We ran LAK on r2SCAN geometries on an In atom (bonded to 6 O; 3.99 Å from the defect) at an O vacancy (charge +2; the missing O was bonded to 1 In, 1 Ga and 1 Zn; nearest metals Zn at 2.2 Å, In at 2.2 Å, Ga at 2.3 Å, Zn at 3.3 Å and In at 3.4 Å) in amorphous In-Ga-Zn-O (In:Ga:Zn = 4:2:3) (remark: such values missed their lab check, which had only other elements; a learned potential made the glass) and found that its ¹¹⁵In nuclear quadrupole coupling constant (C_Q) is -103 MHz.
When an In atom (bonded to 6 O at 2.18 to 2.30 Å) in amorphous In-Ga-Zn oxide (In:Ga:Zn = 3:1:2) (defect-free, quenched sample 2) is calculated with LAK on r2SCAN geometries (remark: such values missed their lab check, which had only other elements; a learned potential made the glass), the ¹¹⁵In nuclear quadrupole coupling constant (C_Q) is -66 MHz.
When an In atom (bonded to 5 O; to 6 O without the defect; 2.62 Å from the defect) at an O vacancy holding two H (charge +2; as one H on metal and a hydroxyl; the missing O was bonded to 3 In and 1 Zn; nearest metals In at 1.9 Å, In at 2.3 Å, Zn at 2.6 Å, In at 2.8 Å and In at 3.4 Å) in amorphous In-Ga-Zn-O (In:Ga:Zn = 10:1:1) is calculated with LAK on r2SCAN geometries (remark: such values missed their lab check, which had only other elements; a learned potential made the glass), the ¹¹⁵In nuclear quadrupole coupling constant (C_Q) is 308 MHz.
When an In atom (bonded to 6 O; 3.88 Å from the defect) at an O vacancy holding one H (charge +1; as H on metal; the missing O was bonded to 1 In, 1 Ga and 1 Zn; nearest metals Zn at 1.8 Å, Ga at 2.0 Å, In at 2.7 Å, Zn at 3.3 Å and Zn at 3.4 Å) in amorphous In-Ga-Zn-O (In:Ga:Zn = 5:1:6) is calculated with HSE06 on r2SCAN geometries (remark: such values missed their lab check, which had only other elements; a learned potential made the glass), the ¹¹⁵In nuclear quadrupole coupling constant (C_Q) is 109 MHz.